Calculated properties

When Mg₂ScSn intermetallic (P4/mmm, No. 123) is calculated with hybrid DFT (HSE06), the lowest optical phonon at the zone centre (negative if imaginary) is 143.8 cm⁻¹.
We ran DFT (r2SCAN) on the cesium rubidium copper phosphide Cs₃RbCu₂P₂ (Pm, No. 6) (remark: without LO-TO splitting) and found that its highest zone-center phonon frequency is 340 cm⁻¹.
We ran r²SCAN50 on SiS₂ (Pnnm, No. 58) and found that its computed band gap is 4.0 eV.
When Ag₂ZnGeTe₄ (I4̄2m, No. 121) is calculated with r²SCAN+SOC, the density of states within about 0.2 eV of the Fermi level is 0.064 states/eV per atom.
When the titanium zinc nitride Ti₂ZnN (R3̄m, No. 166) is calculated with DFT (PBEsol), the volume is 13 Å³ per atom.
We ran HSE06+BSE on Sr₂Ca₂SiGeO₈ (C2, No. 5) and found that its refractive index at 589 nm with excitons is 1.840.
We ran r²SCAN+D3(BJ) on AsOF (P1̄, No. 2) (at a pressure of 2 GPa) and found that its lowest optical phonon at the zone centre (negative if imaginary) is 97.30 cm⁻¹.
We ran HISS on CuC₂N₂Se₂ (P1̄, No. 2) (in the unit cell of CuC₂N₂S₂) and found that its largest spin moment on one atom is 0.622 μB.
We ran SevenNet-l3i5 (machine-learned potential) on Nb2V3Fe (R-3m) (+3% biaxial strain in the (0001) plane) and found that its energy relative to the unstrained cell is 16.64 meV/atom and its mean in-plane stress, positive in tension is 6.192 GPa.
When the potassium yttrium sulfide KYS₂ (P6₃/mmc, No. 194) (in the unit cell of RbYS₂) is calculated with DFT (r2SCAN), the mean distance to the nearest neighbour is 2.916 Å and the mean distance from the K site to its 6 nearest neighbours is 3.301 Å.
When the cesium palladium sulfide Cs₂PdS₂ (Immm, No. 71) is calculated with r²SCAN+D3(BJ)-ATM, the volume is 29 Å³ per atom.
When beta-Cu₂HgI₄ (I4̄2m, No. 121) (-1.5% uniaxial deformation along [001]) is calculated with MACE-MPA-0+D3(BJ) (machine-learned potential) (remark: without LO-TO splitting), the highest zone-center phonon frequency is 137 cm⁻¹.
When PtSiS₃ (C2/m, No. 12) is calculated with r²SCAN+rVV10, the lattice constant a is 14.09 Å, the lattice constant b is 3.434 Å, the lattice constant c is 9.153 Å, the density is 5.079 g/cm³, the mean distance to the nearest neighbour is 2.183 Å and the β of the conventional cell is 109.4 °.
We ran SevenNet-0 (machine-learned potential) on the gallium scandium aluminum nitride GaSc₂AlN₄ (Pmmm, No. 47) and found that its formation energy is -1.2 eV per atom.
We ran hybrid DFT (HSE06) on Au₂AgIn₂Sn intermetallic (P4̄m2, No. 115) (-1.5% biaxial strain parallel to (001)) (remark: doubtful) and found that its energy relative to the unstrained cell is 2.787 meV/atom.
When Cd₃HgSSe₃ (Pm, No. 6) is calculated with DFT (PBEsol), the transverse speed of sound in a polycrystal is 1.572 km/s and the elastic Debye temperature is 175.1 K.
We ran DFT (PBEsol) on BaAgSbSe3 (P21/m) and found that its mean electron effective mass is 0.26 electron masses.
When TaSi₂C₃ (P3m1, No. 156) is calculated with hybrid DFT (HSE06), the formation energy is 0.0 eV per atom.
We ran hybrid DFT (HSE06) on the magnesium nickel oxide MgNiO₂ (I4₁/amd, No. 141) (+2% biaxial strain parallel to (001)) (remark: not the ground state) and found that its computed band gap is 3.6 eV.
We ran r²SCAN+SOC on Au₃AgBi₂ intermetallic (I4/mmm, No. 139) and found that its volume is 24 Å³ per atom.
When Zn₄SiGe₃N₈ (P1, No. 1) is calculated with PET-MAD-S 1.6 (machine-learned potential), the volume is 11 Å³ per atom.
We ran SCAN on HfRhCuZn intermetallic (I4̄m2, No. 119) and found that its density of states within about 0.2 eV of the Fermi level is 0.310 states/eV per atom and its mean Fermi velocity is 3.041 10⁵ m/s.
We ran DFT (PBEsol) on PbGe2Si5 (P3m1) and found that its volume is 23 Å³ per atom.
We ran hybrid DFT (HSE06) on Fe₆Co₃SiGe₂ (C2/m, No. 12) and found that its density of states within about 0.4 eV of the Fermi level is 0.283 states/eV per atom, its spin polarisation near the Fermi level is -10.91 %, its largest spin moment on one atom is 3.177 μB and its energy of mixing from Fe2CoGe and Fe2CoSi in the P4/mmm structure is 2.148 meV/atom.
When Sr₂NF (Fd3̄m, No. 227) is calculated with DFT (r2SCAN), the mean electron effective mass is 0.39 electron masses.
When the cesium rubidium telluride Cs₃RbTe₂ (P4̄m2, No. 115) (at a pressure of 0.5 GPa) is calculated with DFT (PBEsol), the static dielectric constant is 6.
We ran MACE-MPA-0 (machine-learned potential) on Hg₂Cd₄SeTe₅ (P3m1, No. 156) and found that its shear modulus (Hill average) is 12.10 GPa, its Young's modulus (Hill average) is 32.44 GPa, its elastic constant C11 is 52.53 GPa, its elastic constant C12 is 30.13 GPa, its elastic constant C13 is 20.28 GPa and its elastic constant C33 is 58.08 GPa.
When CaLaRh2 (Fm-3m) is calculated with DFT (r2SCAN), the volume is 21 Å³ per atom.
We ran DFT (r2SCAN) on AuCu3O2 (P2) and found that its formation energy is -0.4 eV per atom.
We ran DFT (r2SCAN) on wurtzite CdSe (P63mc) (+1.5% uniaxial strain along [11-20]) and found that its computed smallest direct gap is 1.070 eV. Experimentally, unstrained CdSe (P63mc) has a band gap of 1.74 eV (300 K).
When GeB (Iba2, No. 45) is calculated with hybrid DFT (HSE06), the density of states within about 0.2 eV of the Fermi level is 0.103 states/eV per atom.
When Pb₂Sn₂Se₂TeS (Cm, No. 8) (+1.6% uniaxial deformation along [010], cell otherwise fixed) is calculated with PET-OMAD-S (machine-learned potential), the energy relative to the unstrained cell is 1.747 meV/atom and the uniaxial stress, positive in tension is 1.229 GPa.